4H-SiC [P63mc], Cr incorporated on the Si sublattice (CrSi), 4H polytype, charge 0, spin 1, on the quasi-cubic site of Si, about C3v symmetry, nucleus: Si with 4 C at 1.88 to 1.90 Å, 3.12 Å from the atom with the most spin, mean of 3 alike; DD-PBE0 on HSE06 geometries; N↑ − N↓ in the atom's Voronoi cell 0.009 electrons
monoclinic HfO2, Ti incorporated on the Hf sublattice (TiHf), charge -1, spin 1/2, about C1 symmetry, nucleus: Hf with 7 O at 2.07 to 2.26 Å, 3.42 Å from the atom with the most spin; HSE06; N↑ − N↓ in the atom's Voronoi cell 0.002 electrons; Nd↑ − Nd↓ in the atom's PAW sphere 0.002 electrons
rutile (TiO2), Fe incorporated on the Ti sublattice (FeTi), charge 0, spin 2, about D2h symmetry, nucleus: Fe with 6 O at 1.87 to 2.06 Å, part of the defect and with the most spin; HSE06; N↑ − N↓ in the atom's Voronoi cell 3.601 electrons; s-projected spin magnetization within the atom's PAW sphere 0.020 electrons; p-projected spin magnetization within the atom's PAW sphere 0.025 electrons; Nd↑ − Nd↓ in the atom's PAW sphere 3.534 electrons
rutile SnO2 [P42/mnm], Fe on Sn's site, charge +1, spin 3/2, about D2h symmetry, nucleus: Sn with 6 O at 2.05 to 2.12 Å, 3.69 Å from the atom with the most spin, mean of 4 alike; PBEsol on HSE06 geometries (remark: the ground state is unsure); N↑ − N↓ in the atom's Voronoi cell 0.000 electrons
diamond-cubic Ge [Fd-3m], single vacancy next to an O interstitial (V_Ge–O_i), at the measured lattice, charge -1, spin 1/2, about Cs symmetry, nucleus: Ge with 3 Ge at 2.46 to 2.55 Å, with the most spin; DD-PBE0 on HSE06 geometries (remark: probably depends on the cell's size; sensitive to the k-mesh); N↑ − N↓ in the atom's Voronoi cell 0.161 electrons
InGaZnO4 [P2/m], Pt incorporated on the Ga sublattice (PtGa), Ga and Zn ordered in rows, charge +2, spin 1/2, about C1 symmetry, nucleus: Pt with 5 O at 1.85 to 2.03 Å, part of the defect and with the most spin; PBEsol on HSE06 geometries; N↑ − N↓ in the atom's Voronoi cell 0.385 electrons
alpha-quartz SiO2 [P3221], C incorporated on the Si sublattice next to Sn incorporated on the Si sublattice (CSi–SnSi), charge +1, spin 1/2, about C1 symmetry, nucleus: C with 3 O at 1.26 to 1.29 Å, part of the defect, 2.53 Å from the atom with the most spin; r2SCAN on HSE06 geometries; N↑ − N↓ in the atom's Voronoi cell -0.001 electrons
c-Si, Mn interstitial (Mn_i), charge 0, spin 3/2, about C3v symmetry, nucleus: Si with 4 Si at 2.36 to 2.42 Å and 1 Mn at 2.70 Å, 2.7 Å from the atom with the most spin, mean of 3 alike; r2SCAN on HSE06 geometries; N↑ − N↓ in the atom's Voronoi cell -0.004 electrons